crystal & space group & functional & shear modulus of elasticity [GPa] & E [GPa] \\
\hline
Li3CuO3 & P42/mnm & r2SCAN+rVV10 & 37 & 98 \\
Bi3Rh3O11 & Pn-3 & r2SCAN meta-GGA & 66 & 174 \\
SiI2 & P63/m & r2SCAN+rVV10 & 3 & 8 \\
B4AsP3 & I-42m & r2SCAN+rVV10 & 164 & 370 \\
K8Sc9Zr18O18N18 & Cm & r2SCAN meta-GGA & 92 & 229 \\
Ni8PdPt3Ir4O32 & P2 & r2SCAN meta-GGA & 95 & 244 \\
CaGd15Ti15SiO48 & P1 & r2SCAN+U & 76 & 200 \\
In32GeBi30Te & P4mm & r2SCAN+rVV10 & 17 & 45 \\
CaYZrSb3 & Imm2 & r2SCAN meta-GGA & 37 & 92 \\
CrIrWO6 & P42nm & r2SCAN+U & 89 & 239 \\
RePt3 & R-3m & r2SCAN meta-GGA & 81 & 222 \\
K3CuS2 & I4132 & r2SCAN meta-GGA & 8 & 21 \\